1. a-Si3N4 with 4.3 NH2/nm² and 4.3 NH/nm², MoO2Cl2 adsorbed on a full inhibitor layer of 1,2-ethanedithiol (bound by ethanedithiol + NH2* → C2H5S2* + NH3; 3.4 per nm²), less one molecule per cell,, cell footprint 1.16 nm²: transition-state theory on HSE06-D3(BJ)//r2SCAN+rVV10 (remark: not checked against measurements; one patch of a glass that a learned potential made; the reference layer relaxed to a lower form; the slab has a lower form; with estimated vibrations) Arrhenius E_a for molecular desorption at 400 °C 1.07 eV, 250 °C rate constant for desorption as the intact molecule, as log10(k/s⁻¹) 8.5, 400 °C rate constant for desorption as the intact molecule, as log10(k/s⁻¹) 10.8, 550 °C rate constant for desorption as the intact molecule, as log10(k/s⁻¹) 12.2
2. dissociative electron capture by SiH2(SH) in the gas phase giving SiH2 + SH⁻: CCSD(T)//ωB97X-D3(BJ) (remark: not checked against measurements) thermochemical onset at 0 K 0.55 eV
3. N on O's site in amorphous In-Ga-Zn oxide (In:Ga:Zn = 2:1:2), at an O site originally bonded to Zn at 1.98 Å, In at 2.08 Å, In at 2.09 Å: hybrid DFT (HSE06) (remark: a learned potential made the glass; not checked against measurements, and a related check on crystals missed; the RPA puts such levels lower in energy; one site in one model) charge-state transition level (+/-) under the CBM 0.71 eV
4. c-BN, Ni_B: DD-RSH-CAM (remark: this method missed its lab check) maximum stable charge state 1 e
5. C (space group Fd-3m), vacancy of C next to interstitial H, charge -2, spin 1/2, about Cs symmetry: hybrid DFT (HSE06) combined contribution of all carbon atoms to the net spin magnetisation 0.95 electrons, combined contribution of all hydrogen atoms to the net spin magnetisation 0.04 electrons
6. amorphous InGaZnO4 of low density (5.53 g/cm³), In atom (neighbours O at 2.06, 2.07, 2.07 and 2.08 Å; nearest metal In at 3.26 Å; 2.54 Å from the defect) at an O vacancy (charge +1; the missing O was bonded to 4 In; nearest metals In at 2.2 Å, In at 2.3 Å, In at 2.5 Å, In at 2.5 Å and Ga at 3.5 Å): DFT (r2SCAN) (remark: not checked against measurements; a learned potential made the glass; this method's Ga and In couplings were 30 to 70% too small in two measured radicals; the isotropic part lacks core polarization; this form is never the stable one in HSE06) ¹¹⁵In isotropic hyperfine coupling constant 66.6 MHz, ¹¹⁵In hyperfine interaction along the principal axis of weakest coupling 65.1 MHz, A_mid(¹¹⁵In) (hyperfine principal value of intermediate magnitude) 66.0 MHz, strongest principal hyperfine coupling to the indium-115 nucleus 68.6 MHz
7. the gas-phase ligand exchange AlF3 + SiCl4 → AlClF2 + SiCl3F: PW6B95-D3(BJ)//ωB97X-D3(BJ) (remark: not checked against measurements) reaction enthalpy ΔH_r (298 K) -27.9 kJ mol⁻¹
8. reaction tmeda* + O* → CH3N(CH3)CH2CHN(CH3)CH3* + OH* on Ni(111), tmeda: tetramethylethylenediamine: rev-vdW-DF2 (remark: this method missed its lab check) E_act vs. separately adsorbed reactants 1.39 eV
9. TiN(111) with a mixed O/OH termination (O:OH = 2:1) filling all sites of the next N layer, F atom (in F4S, which has no bond to the surface; bonded to S; accepting an H bond from O; one of 2 alike) of reacted SF6 (split into F4S (with no bond to the surface) and 2 × F (on Ti)), surface coverage 1.08 nm⁻²: RPBE ΔSCF on r2SCAN+rVV10 geometries (remark: not checked against measurements; an idealized termination; other products may be lower; a charge-transfer final state, so the main line may lie higher) BE(F 1s) + Φ(adsorbate-free surface) − BE(F 1s, F bonded to S in SF6 gas) -5.89 eV
10. B1 MgO, Au_i, growth conditions chosen to minimise the dopant's formation energy, Au chemical potential 0 eV referenced to the element: r2SCAN with HSE06 band edges (remark: a lower state may be missing; not checked against measurements) defect formation energy of the +1 charge state for E_F at the valence band edge 7.38 eV, defect formation energy of the 0 charge state for E_F at the valence band edge 12.57 eV, defect formation energy of the -1 charge state for E_F at the valence band edge 17.80 eV, defect formation energy E^f for a mid-gap Fermi level 10.65 eV
11. wurtzite AlN with Ca on 8.33% of the cation sites and Hf on 8.33% of the cation sites, (0001) film at -1% biaxial strain, one quasi-random Al40Ca4Hf4N48 cell: DFT (r2SCAN) (remark: the same calculation in r2SCAN+rVV10 missed its lab check) electromechanical coupling factor kt² 6.5 %
12. ring-opening reaction of cyclo[C(O)CCHCHCCHCHCH2]* to adsorbed CCHCHCCHCHCH2CO over Rh(211): harmonic transition-state theory on optB88-vdW//rev-vdW-DF2 (remark: the same calculation in rev-vdW-DF2 missed its lab check on barriers) log10 k_f(200 °C) in s⁻¹ 9.6, log10 k_f(300 °C) in s⁻¹ 10.2, log10 k_f(400 °C) in s⁻¹ 10.7, log10 k_r (s⁻¹) for the reverse reaction at 300 °C 0.6
13. adsorbed NH3 on the Ru/Si-terminated (110) surface of CsCl-type RuSi, 0.97 nm² of surface per periodic cell: rev-vdW-DF2 work function Φ at 1.0 nm⁻² 4.19 eV, average net Bader charge on each adsorbate at 1.0 nm^-2 0.14 e, work function Φ at 2.1 nm⁻² 3.41 eV, average net Bader charge on each adsorbate at 2.1 nm^-2 0.11 e, work function Φ at 3.1 nm⁻² 3.02 eV, average net Bader charge on each adsorbate at 3.1 nm^-2 0.07 e
14. individual Cu ad-atom on Cu(100) whose topmost layer has one in four atoms replaced by Mg: r2SCAN+rVV10 (remark: not checked against measurements; the adatom is metastable, as it's lower once it enters or rearranges the surface; the added element's arrangement is assumed) surface migration energy by the hopping mechanism, easiest direction 0.601 eV, energy barrier for the exchange mechanism with a surface atom 0.396 eV
15. the reaction Al(CH3CH(CH2)CH3)(Cp)* → Al(CH3CH(CH2)CH3)* + (Cp)* on Al/Ni-terminated NiAl(110): RPBE//rev-vdW-DF2 (remark: the saddle is mainly another motion than the bond's breaking) activation energy from the adsorbed reactant 0.44 eV
16. gaseous IrO2⁺, singlet, cation of: iridium dioxide: r2SCAN-D4//ωB97X-D3(BJ) triplet energy relative to the singlet (without ZPE) 0.07 eV
17. the reaction Mo(NH)F4* → Mo(HF)NF3* on Mo/N-terminated β-Mo2N(001): r2SCAN+rVV10//rev-vdW-DF2 (remark: the same calculation in rev-vdW-DF2 missed its lab check) activation energy from the adsorbed reactant 1.23 eV
18. perovskite SrTiO3 with 1 Ti replaced by Zr in a supercell of 4 formula units, (110) epilayer with +2% biaxial strain, sp. gr. P1: DFT-PBEsol (remark: not checked against measurements; for one orientation of the dopants) calculated energy band gap 2.46 eV
19. otherwise chlorine-terminated Si(001)-2×1 surface, reaction In(CH3)3(g) → In(CH3)2* + CH3* (dissociative adsorption) at the two atoms of one dimer (bare Si and bare Si), calculated in a cell of 2.36 square nanometers: r2SCAN+rVV10 d(In–Si) of the new bond in the product 2.64 Å, d(C–Si) of the new bond in the product 1.88 Å
20. amorphous SiO2 with 4.1 OH per nm², reaction O-H* + HfCp2Me2 → O-Hf(C5H5)2Me* + CH4 (HfCp2Me2 = bis(cyclopentadienyl)dimethylhafnium) at a full inhibitor layer of butylphosphonic acid (bound by BuPO3H2 + OH* → PC4H10O3* + H2O; 3.4 per nm²), less one molecule per cell,, 1.45 nm² cell: HSE06-D3(BJ)//r2SCAN+rVV10 (remark: not checked against measurements; a higher saddle may lie on the way; one patch of a glass that a learned potential made; the slab has a lower form) E_TS − E(separated reactants) 0.08 eV, activation barrier from the adsorbed state 0.98 eV, ΔE‡ shift of the TS level by the inhibitor (inhibited − uninhibited, best site on each) 0.91 eV
21. the gas-phase dissociation MoEtCl4 → MoEtCl3 + Cl: r2SCAN-D4//ωB97X-D3(BJ) (remark: not checked against measurements) D_0 2.33 eV
22. an adlayer of NH on Si-terminated TiSi(210) (axes b < c < a), 0.97 nm² cell: optB88-vdW//rev-vdW-DF2 (remark: not checked against measurements) mean energy of formation per adsorbate from NH3(g) and H2(g) at 1.0 per nm² -1.00 eV, mean energy of formation per adsorbate from NH3(g) and H2(g) at 4.1 per nm² -0.92 eV, mean energy of formation per adsorbate from NH3(g) and H2(g) at 6.2 per nm² -0.79 eV, mean energy of formation per adsorbate from NH3(g) and H2(g) at 8.2 per nm² -0.76 eV, mean energy of formation per adsorbate from NH3(g) and H2(g) at 9.2 per nm² -0.68 eV, mean energy of formation per adsorbate from NH3(g) and H2(g) at 10.3 per nm² -0.62 eV
23. amorphous In-Ga-Zn-O (In:Ga:Zn = 4:2:3), In atom (bonded to 5 O; to 6 O without the defect; 2.31 Å from the defect) at an O vacancy (charge 0; the missing O was bonded to 2 In and 1 Ga; nearest metals Ga at 1.4 Å, In at 1.8 Å, In at 2.3 Å, Zn at 2.7 Å and Zn at 3.4 Å): HSE06 on r2SCAN geometries (remark: such values missed their lab check, which had only other elements; a learned potential made the glass) ¹¹⁵In quadrupole coupling C_Q (eQV_zz/h) 230 MHz
24. unsupported (001) nanosheet comprising 6 cationic layers of m-ZrO2 (P21/c), under -3% biaxial strain, clean surfaces: LDA on r2SCAN+rVV10 geometries (remark: not checked against measurements) surface energy γ (mean of both faces, relative to the equally strained crystal) 1.70 J/m², E − E_bulk(monoclinic P21/c, unstrained) 487.9 meV per cation, energy of the corresponding bulk at the same strain with respect to unstrained monoclinic (P21/c) bulk 40.2 meV per cation, magnitude of the vacuum-level step across the film 0.00 eV